Simulation summary

Compound & Symmetry & Method & Result \\
\hline
In$_{3}$P$_{2}$N & Imm2 & PBEsol & lowest q = 0 optical phonon frequency ν$_{opt}$ (minus sign if imaginary) 64.84 cm-1 \\
Na$_{2}$BiH & I4mm & PBEsol & formation enthalpy -0.16 eV/atom \\
RbRhSe$_{2}$ & R3m & SCAN & cell volume per atom 24.0 Å^3/atom \\
Ga$_{3}$AsSb$_{2}$ & I$\bar{4}$m2 & HSE06 & calculated energy gap 0.64 eV \\